compound & symmetry & system & method & remark & result \\
\hline
adsorbed SiI$_2$ on Si-terminated NbSi$_2$(10$\bar{1}$2) & - & - & detailed balance with unit sticking on RPBE//rev-vdW-DF2 & the same calculation in rev-vdW-DF2 missed its lab check on binding energies; the surface itself rearranges; some starts fell apart, so it may be short-lived & log10 of the desorption rate constant in s⁻¹ at 200 °C 2.6; log10 of the desorption rate constant in s⁻¹ at 300 °C 5.1; log10 of the desorption rate constant in s⁻¹ at 400 °C 6.8 \\
Cu (copper) & Fm$\bar{3}$m, cubic & [001]-oriented step edge on the (110) face, unreconstructed, one layer high, from the vicinal (650) surface with terraces 13.9 Å wide, mean over the Cu atoms with 7 neighbours within 3.03 Å & GGA-PBEsol & - & outward relaxation perpendicular to the vicinal surface relative to the bulk-terminated position -0.08 angstrom; average bond length change relative to bulk -1.8 %; centre of gravity of the occupied d states referenced to the Fermi energy -2.37 eV \\
bcc-Mo(110)/Cl/bcc-Mo(110) with an interfacial Cl areal density of 7.1 nm⁻² & - & listed from the bottom up, close-packed rows parallel & r²SCAN & this method missed its lab check; an idealized interface & work of separation at the weakest cut 1.37 J m-2 \\
SiH$_4$ on dehydrated amorphous SiO$_2$ with strained, exposed Si and 1.4 free OH/nm² & - & coverage 0.69 per nm², intact & CCSD(T)-corrected RPA+rSE//r²SCAN+rVV10 & not checked against measurements; one small patch, and a learned potential made the glass; the surface is metastable, as it has a lower form; at best metastable, as a reacted form is lower in r2SCAN+rVV10 & adsorption energy E$_{ads}$ (negative = exothermic) -0.24 eV \\
HNEtMe adsorbed on bare RuAl(110) & - & coverage 1.00 per nm², intact & r²SCAN+rVV10 & - & shortest interfacial N-Ru bond, adsorbate N to substrate Ru 2.27 angstrom; largest change in carbon-nitrogen bond length on adsorption 0.030 angstrom; largest change in carbon-hydrogen bond length on adsorption 0.021 angstrom \\
fluorine interstitial defect in amorphous In-Ga-Zn oxide of metal composition In:Ga:Zn = 1:1:2 & - & charge -1, as a fluoride ion, with F bonded to Zn at 2.00 Å, Ga at 2.10 Å, Zn at 2.14 Å & r²SCAN & a learned potential made the glass & highest local vibrational mode frequency of the defect (harmonic, frozen host) 385 cm^-1; AIM charge q(F) of that atom -0.79 e \\
gas-phase dissociative ionization e⁻ + TiCpF2 → TiCpF + F⁺ + 2 e⁻ & - & - & PBE0-D3(BJ)//ωB97X-D3(BJ) & not checked against measurements & thermodynamic threshold (T = 0 K) 23.44 eV \\
W(110) (clean surface) & - & tricarbonyl(cycloheptatriene)molybdenum adsorbed on a full inhibitor layer of trimethoxy(propyl)silane (bound by Si(nPr)(OMe)3 → SiC5H13O2* + CH2O* + ½ H2; 2.0 per nm²), less one molecule per cell,, 1.48 nm² cell & optB88-vdW//r²SCAN+rVV10 & not checked against measurements; the adsorbed molecule has taken so much charge that it has all but reacted; the reference layer relaxed to a lower form & molecular adsorption energy, E(surface + molecule) − E(surface) − E(molecule) -4.77 eV \\